Simulation summary

| Crystal | Case | Method | Remark | Result |
|---|---|---|---|---|
| CH2OH(ads) → HCHO(ads) + H(ads) on the Ir(211) surface | - | harmonic transition-state theory on rev-vdW-DF2 | this method missed its lab check on barriers | log10 of the rate constant of the forward reaction in s⁻¹ at 200 °C 8.2; log10 of the rate constant of the forward reaction in s⁻¹ at 300 °C 9.0; log10 of the rate constant of the forward reaction in s⁻¹ at 400 °C 9.5; log10(k_rev/s⁻¹) at 300 °C, per site at unit coverages 3.7 |
| the reaction Si(CH3)2(OC(CH3)(CHC(CH3)(O)))* → acac* + Si(CH3)2* on Ru(0001) | acac: acetylacetonate | harmonic transition-state theory on optB88-vdW//rev-vdW-DF2 | the same calculation in rev-vdW-DF2 missed its lab check on barriers | log10 of the rate constant of the forward reaction in s⁻¹ at 200 °C 8.2; log10 of the rate constant of the forward reaction in s⁻¹ at 300 °C 9.1; log10 of the rate constant of the forward reaction in s⁻¹ at 400 °C 9.7; log10(k_rev/s⁻¹) at 300 °C, per site at unit coverages 9.2 |
| the reaction CCHCHCHCO* → CCHCHCHC* + O* on Rh(111) precovered with 7.9 O per nm² | 1.01 nm² cell | harmonic transition-state theory on optB88-vdW//rev-vdW-DF2 | the same calculation in rev-vdW-DF2 missed its lab check on clean surfaces' barriers; the layer rearranges into a higher form than its reference, and a lower one may exist; the barrier may be too high, as the path starts above the reactants' lowest state; the search may have missed a lower arrangement of the layer | log10 of the rate constant of the forward reaction in s⁻¹ at 200 °C -7.6; log10 of the rate constant of the forward reaction in s⁻¹ at 300 °C -4.0; log10 of the rate constant of the forward reaction in s⁻¹ at 400 °C -1.4; log10(k_rev/s⁻¹) at 300 °C, per site at unit coverages 2.0 |
| CCCC* + C2* formation from open-chain C6* on the Mo(321) slab | chain-C6: a chain of bare carbon atoms | harmonic transition-state theory on optB88-vdW//rev-vdW-DF2 | the same calculation in rev-vdW-DF2 missed its lab check on barriers; further bonds break past the saddle | log10 of the rate constant of the forward reaction in s⁻¹ at 200 °C 8.3; log10 of the rate constant of the forward reaction in s⁻¹ at 300 °C 9.2; log10 of the rate constant of the forward reaction in s⁻¹ at 400 °C 9.8; log10(k_rev/s⁻¹) at 300 °C, per site at unit coverages 2.9 |
| loss of one F atom from adsorbed SiClF to the surface, forming SiCl* and F*, on Si-terminated NbSi2(10-12) | - | harmonic transition-state theory on optB88-vdW//rev-vdW-DF2 | the same calculation in rev-vdW-DF2 missed its lab check on barriers; the surface itself rearranges | log10 of the rate constant of the forward reaction in s⁻¹ at 200 °C 7.7; log10 of the rate constant of the forward reaction in s⁻¹ at 300 °C 8.5; log10 of the rate constant of the forward reaction in s⁻¹ at 400 °C 9.0; log10(k_rev/s⁻¹) at 300 °C, per site at unit coverages 6.4 |
| Si2H6* + Cl* → SiH3SiH2* + HCl* step on the (111) surface of Cu | - | harmonic transition-state theory on rev-vdW-DF2 | this method missed its lab check on barriers; an adsorbate has partly split | log10 of the site-normalized forward rate constant in s⁻¹ at unit coverages, 200 °C 2.5; log10 of the site-normalized forward rate constant in s⁻¹ at unit coverages, 300 °C 4.3; log10 of the site-normalized forward rate constant in s⁻¹ at unit coverages, 400 °C 5.6 |
| reaction Mo((CH3)3CN)* → Mo* + (CH3)3CN* on Si-terminated hexagonal MoSi2(10-11) | - | harmonic transition-state theory on r²SCAN+rVV10//rev-vdW-DF2 | the same calculation in rev-vdW-DF2 missed its lab check on barriers; the saddle has no imaginary mode on a rigid slab; the barrier may be too low, as DFT didn't follow the whole path | log10 of the rate constant of the forward reaction in s⁻¹ at 200 °C -0.4; log10 of the rate constant of the forward reaction in s⁻¹ at 300 °C 1.9; log10 of the rate constant of the forward reaction in s⁻¹ at 400 °C 3.5; log10(k_rev/s⁻¹) at 300 °C, per site at unit coverages 9.9 |
| *AlHI2 → *AlI2 + *H on theta-CuAl2(001) (Al-terminated) | - | harmonic transition-state theory on r²SCAN+rVV10//rev-vdW-DF2 | the same calculation in rev-vdW-DF2 missed its lab check on barriers | log10 of the rate constant of the forward reaction in s⁻¹ at 200 °C 6.1; log10 of the rate constant of the forward reaction in s⁻¹ at 300 °C 7.3; log10 of the rate constant of the forward reaction in s⁻¹ at 400 °C 8.2; log10(k_rev/s⁻¹) at 300 °C, per site at unit coverages 8.6; log10 of the probability of reaction per surface impingement from the gas at 300 °C 0.0 |